First-principles data

formula	space group	method	interband ε2 averaged over 800–2500 nm
MgCu₂Au₆	C2/m	r2SCAN	39
YSc₂Au₄Si₄	Immm	r2SCAN	23
Rh₄Ir₅Pt	C2/m	r2SCAN	77
1T-CrTe₂	-	r²SCAN+rVV10	13
Ag₂Au₉Zn₄	P-3m1	r2SCAN	34
HfPt₂Au	P4/mmm	r2SCAN	8.9
TiCuGaGe	P4/nmm	r2SCAN	31
Ta₄NiPt	P4/mcc	r2SCAN	44